First-principles data

We ran GW (G0W0 from HSE06) on AgIn₃Sb₂Te₂ (space group P-4m2, No. 115) and found that its calculated E_g (direct) is 0.53 eV, its quasi-particle pole strength at the valence band top is 0.74 and its Z_CBM is 0.76. We ran HSE06 on Zn₃(PO₄)₂·H₂O (space group P2₁/c, No. 14) and found that its calculated E_g (direct) is 5.56 eV and its calculated band gap in the presence of spin-orbit coupling is 5.56 eV. We ran HSE06 on CaLaFeMoO6 (space group Pc) and found that its calculated E_g (direct) is 1.27 eV. When K₂Pb₃Br₈ (space group C2/m, No. 12) is calculated with HSE06, the calculated E_g (direct) is 3.98 eV, the calculated band gap in the presence of spin-orbit coupling is 3.35 eV and the calculated minimum direct band gap with spin-orbit coupling is 3.47 eV. When CaAgSb (space group P6₃/mmc, No. 194) is calculated with HSE06, the calculated E_g (direct) is 0.82 eV and the calculated band gap in the presence of spin-orbit coupling is 0.00 eV. We ran r2SCAN+U on Sr2CoGaO5 (space group Cmc21) and found that its calculated E_g (direct) is 1.93 eV. We ran r2SCAN on SmTb(PO₄)₂ (space group I-4m2, No. 119) (remark: 4f levels left out) and found that its calculated E_g (direct) is 6.69 eV. When C8H4ClN2OTl (space group P21/c) is calculated with HSE06, the calculated E_g (direct) is 3.58 eV, the calculated band gap in the presence of spin-orbit coupling is 3.53 eV and the calculated minimum direct band gap with spin-orbit coupling is 3.56 eV. When AcNiRuO₆ (space group P312, No. 149) is calculated with HSE06, the calculated E_g (direct) is 2.25 eV. We ran r2SCAN+rVV10 on C13H20ClN3O2 (space group P-1) and found that its calculated E_g (direct) is 3.24 eV. When MgCo₃O₆ (space group C2, No. 5) is calculated with HSE06, the calculated E_g (direct) is 2.66 eV. When Cs₂KCmI₆ (space group Fm-3m, No. 225) is calculated with HSE06, the calculated E_g (direct) is 4.31 eV and the calculated band gap in the presence of spin-orbit coupling is 3.86 eV.